Calculated properties

Task: estimate the DD-RSH-CAM result for Cs4Au2PBi [Amm2].
Answer: onset of strong absorption (10 per μm) 2.071 eV, reflectance at 589 nm 30.67 %, refractive index at 589 nm 3.388, extinction coefficient at 589 nm 0.541, refractive index at 193 nm 1.083 and extinction coefficient at 193 nm 1.159

Q: What does DFT (PBEsol) give for Pb2GeO4 [I4/mmm]?
A: The onset of strong absorption (10 per μm) is 2.680 eV, the reflectance at 589 nm is 26.47 %, the refractive index at 589 nm is 3.119, the extinction coefficient at 589 nm is 0.003, the refractive index at 193 nm is 2.240 and the extinction coefficient at 193 nm is 2.048.

Q: What does HSEsol give for CdZnSnO4 [P2/m]?
A: The onset of strong absorption (10 per μm) is 3.861 eV, the reflectance at 589 nm is 11.97 %, the refractive index at 589 nm is 2.058, the extinction coefficient at 589 nm is 0.000, the refractive index at 193 nm is 2.135 and the extinction coefficient at 193 nm is 0.505.

Q: What does N12-SX give for pyrite-type GeN2 [Pa-3]?
A: The onset of strong absorption (10 per μm) is 4.886 eV, the reflectance at 589 nm is 18.02 %, the refractive index at 589 nm is 2.475, the extinction coefficient at 589 nm is 0.000, the refractive index at 193 nm is 3.158 and the extinction coefficient at 193 nm is 0.494.

Q: What does DFT (PBEsol) give for Sr2OTe [P4/nmm] (at 4 GPa)?
A: The onset of strong absorption (10 per μm) is 2.953 eV, the reflectance at 589 nm is 21.66 %, the refractive index at 589 nm is 2.740, the extinction coefficient at 589 nm is 0.057, the refractive index at 193 nm is 1.778 and the extinction coefficient at 193 nm is 1.790.

Q: What does DFT (PBEsol) give for La6IrO12 [R-3] (+3% (0001) biaxial strain)?
A: The onset of strong absorption (10 per μm) is 1.425 eV, the refractive index at 589 nm is 2.006, the refractive index at 193 nm is 2.537 and the extinction coefficient at 193 nm is 1.028.

Q: What does HSE06 hybrid DFT give for Rb2PbCd2Se4 [C2/m] (pressure: 2 GPa)?
A: The onset of strong absorption (10 per μm) is 3.209 eV, the reflectance at 589 nm is 21.01 %, the refractive index at 589 nm is 2.693, the extinction coefficient at 589 nm is 0.000, the refractive index at 193 nm is 1.891 and the extinction coefficient at 193 nm is 1.576.

Task: estimate the evGW@r2SCAN result for Al2SiO5 [Pnnm] (at 4 GPa).
Answer: onset of strong absorption (10 per μm) 10.30 eV, reflectance at 589 nm 4.431 %, refractive index at 589 nm 1.533, extinction coefficient at 589 nm 0.000, refractive index at 193 nm 1.606 and extinction coefficient at 193 nm 0.000
As measured, Al2SiO5 (andalusite, Pnnm) at ambient pressure has a refractive index of 1.638 (single crystal, at 589 nm, mean of principal indices).

Task: estimate the r2SCAN+D3(BJ) result for Te2O3F2 [P-1] (+3.6% [100] uniaxial strain, lateral dimensions fixed).
Answer: onset of strong absorption (10 per μm) 4.189 eV, reflectance at 589 nm 12.84 %, refractive index at 589 nm 2.116, extinction coefficient at 589 nm 0.000, refractive index at 193 nm 2.060 and extinction coefficient at 193 nm 0.987

Q: What does evGW0@PBEsol give for NaF5 [I41/amd] (pressure: 5 GPa)?
A: The onset of strong absorption (10 per μm) is 1.986 eV, the reflectance at 589 nm is 59.76 %, the refractive index at 589 nm is 7.303, the extinction coefficient at 589 nm is 1.911, the refractive index at 193 nm is 0.293 and the extinction coefficient at 193 nm is 0.479.

Q: What does r2SCAN+D3(BJ) give for InSbSSe2 [P3m1] (+0.5% uniaxial strain parallel to [11-20])?
A: The onset of strong absorption (10 per μm) is 1.762 eV, the reflectance at 589 nm is 48.10 %, the refractive index at 589 nm is 4.632, the extinction coefficient at 589 nm is 1.994, the refractive index at 193 nm is 1.058 and the extinction coefficient at 193 nm is 1.637.

Q: What does MVS give for BiSeBr [P21/m]?
A: The onset of strong absorption (10 per μm) is 3.173 eV, the reflectance at 589 nm is 23.48 %, the refractive index at 589 nm is 2.881, the extinction coefficient at 589 nm is 0.000, the refractive index at 193 nm is 0.917 and the extinction coefficient at 193 nm is 2.315.

Q: What does LC-ωPBE give for PbBPO5 [P3221]?
A: The onset of strong absorption (10 per μm) is 11.59 eV, the reflectance at 589 nm is 5.271 %, the refractive index at 589 nm is 1.596, the extinction coefficient at 589 nm is 0.000, the refractive index at 193 nm is 1.670 and the extinction coefficient at 193 nm is 0.000.

Task: estimate the rSCAN result for CdSnP2 [P-4m2].
Answer: onset of strong absorption (10 per μm) 1.527 eV, reflectance at 589 nm 31.31 %, refractive index at 589 nm 3.333, extinction coefficient at 589 nm 0.796, refractive index at 193 nm 1.464 and extinction coefficient at 193 nm 2.459
Measurements on CdSnP2 (chalcopyrite, I-42d) find a refractive index of 3.1 (at 1600 nm).

Task: estimate the SCAN result for Mg2AgO6I [R3].
Answer: onset of strong absorption (10 per μm) 4.119 eV, reflectance at 589 nm 12.62 %, refractive index at 589 nm 2.092, extinction coefficient at 589 nm 0.128, refractive index at 193 nm 2.012 and extinction coefficient at 193 nm 0.403

Q: What does MGGAC give for LiO2I [C2/c]?
A: The onset of strong absorption (10 per μm) is 2.501 eV, the reflectance at 589 nm is 24.35 %, the refractive index at 589 nm is 2.944, the extinction coefficient at 589 nm is 0.115, the refractive index at 193 nm is 1.671 and the extinction coefficient at 193 nm is 1.182.